Computed values

hexagonal titanium rhodium carbide (Ti3RhC2) (P6_3/mmc, no. 194) by DFT (r2SCAN) → volume 11.8 Å³/atom
gamma-Cu5Zn8 by DFT (r2SCAN) → net moment 0.00 μB/atom
orthorhombic niobium nickel arsenide (NbNiAs2) (Pnma, no. 62) by DFT (r2SCAN) → energy of formation -0.55 eV/atom
orthorhombic Ca1 Hg2 S1 Se2 (Cmc2_1, no. 36) by r2SCAN+rVV10 → volume 29.6 Å³/atom
CsNaTiO3 (Cmcm), temperature: 300 by Boltzmann equation in the hybrid HSE06 → mean lattice thermal conductivity at 300 K by the Boltzmann equation in HSE06 3.67 W/(m K), lattice thermal conductivity in its worst direction at 300 K by the Boltzmann equation in HSE06 1.64 W/(m K), ratio of the best direction's lattice thermal conductivity to the worst's at 300 K by the Boltzmann equation in HSE06 3.91, mean width of the phonons, as a share of their frequency, at 300 K by the Boltzmann equation in HSE06 3.10 %, share of the lattice thermal conductivity that is tunnelling between modes at 300 K by the Boltzmann equation in HSE06 9.00 %
orthorhombic uranium titanium niobium oxide (UTiNb2O10) (Fddd, no. 70) by DFT (r2SCAN) → lattice thermal conductivity in its best direction at 300 K by the Boltzmann equation in r2SCAN 3.18 W/(m K)
phenacite-type germanium nitride by DFT (r2SCAN) → electronic permittivity by r2SCAN 4.80
tetragonal copper mercury oxide (Cu2HgO4) (I4_1/a, no. 88) by r2SCAN+U → density 8.38 g/cm³, energy above competing phases 63 meV/atom
cubic V2MoRu intermetallic (Fm-3m, no. 225) by DFT (r2SCAN) → density 9.02 g/cm³, energy above competing phases -25 meV/atom, cohesive energy 5.61 eV/atom, states at Fermi level 0.34 per eV per atom
B1 yttrium monosulfide by DFT (r2SCAN) → phonon-limited resistivity at 300 K 24.1 μΩ cm
monoclinic potassium calcium bismuth oxide (K3Ca2BiO6) (C2/m, no. 12), temperature: 300, mass of: K, mass: 133.0 by Boltzmann equation in r2SCAN, with K's mass set to 133 → share of the lattice thermal conductivity that is tunnelling between modes at 300 K by the Boltzmann equation in r2SCAN, with one element's mass changed 6.10 %, share of the heat-carrying phonons' scattering that is by four-phonon collisions at 300 K by the Boltzmann equation in r2SCAN, with one element's mass changed 13.4 %, free path beyond which half of the heat is carried at 300 K by the Boltzmann equation in r2SCAN, with one element's mass changed 19.8 nm, lattice thermal conductivity along a at 300 K by the Boltzmann equation in r2SCAN, with one element's mass changed 3.12 W/(m K), lattice thermal conductivity along b at 300 K by the Boltzmann equation in r2SCAN, with one element's mass changed 2.83 W/(m K), lattice thermal conductivity along c at 300 K by the Boltzmann equation in r2SCAN, with one element's mass changed 2.77 W/(m K)
tetragonal zirconium zinc oxide (Zr4Zn2O) (P4/mmm, no. 123), (110)-oriented surface by DFT (r2SCAN) → work function 3.67 eV
orthorhombic neodymium metaphosphate (C222_1, no. 20) by hybrid DFT (HSE06) (remark: 4f levels left out) → calculated least direct gap 7.54 eV
monoclinic As4 Ga4 Hg1 S1 (Cm, no. 8) by DFT (r2SCAN) → calculated band gap 0.71 eV
Ti3GeO8 (Cmmm) by DFT (r2SCAN) → volume 10.1 Å³/atom
hexagonal hafnium molybdenum nitride (HfMoN2) (P6_3/mmc, no. 194) by hybrid DFT (HSE06) → largest atomic moment 0.66 μB, magnetisation 0.27 T
monoclinic Os1 Sb1 Se1 (P2_1/c, no. 14) by hybrid DFT (HSE06) → calculated band gap 1.81 eV
orthorhombic gadolinium tungsten oxide (Gd2WO6) (P2_12_12_1, no. 19) by r2SCAN+U (remark: without LO-TO splitting) → top optical phonon 834 cm-1
Zn2SiSe4 (I-4) by hybrid DFT (HSE06) → calculated least direct gap 2.82 eV
monoclinic iron boride (Fe5B2) (C2/c, no. 15) by vdW-DF-cx → density 7.63 g/cm³, energy above competing phases 49 meV/atom, states at Fermi level 0.68 per eV per atom
tetragonal cesium beryllium phosphide (CsBe4P3) (P4/mmm, no. 123) by AMSET without the carriers' screening of phonons (r2SCAN's bands fitted to HSE06's, with spin-orbit coupling) → share of polar phonons in the pure crystal's scattering of electrons at 900 K 94 %, ratio of the best axis's peak power factor with electrons at 900 K by AMSET to the worst axis's at that doping 34.0, peak power factor with electrons at 900 K by AMSET along the best axis 24.6 μW/(cm K²), conductivity with 10¹⁹ electrons per cm³ at 900 K by AMSET 26 S/cm, mobility with 10¹⁹ electrons per cm³ at 900 K by AMSET 16 cm²/(V s)
orthorhombic gallium aluminum nitride (Ga2AlN3) (Imm2, no. 44) by DFT (r2SCAN) → net moment 0.00 μB/atom
orthorhombic hafnium zirconium nitride (Hf6Zr3N) (Cmc2_1, no. 36), (100)-oriented surface by DFT (r2SCAN) → work function 3.10 eV
chalcopyrite silver indium sulfide (I-42d, no. 122) by DFT (r2SCAN) → lattice thermal conductivity along a at 300 K by the Boltzmann equation in r2SCAN 0.94 W/(m K), lattice thermal conductivity along b at 300 K by the Boltzmann equation in r2SCAN 0.94 W/(m K), lattice thermal conductivity along c at 300 K by the Boltzmann equation in r2SCAN 0.98 W/(m K), free path beyond which half of the heat is carried at 300 K by the Boltzmann equation in r2SCAN 18.3 nm, mean lattice thermal conductivity with one isotope of each element at 300 K by the Boltzmann equation in r2SCAN 0.96 W/(m K), share of the heat-carrying phonons' scattering that is by four-phonon collisions at 300 K by the Boltzmann equation in r2SCAN 38.1 %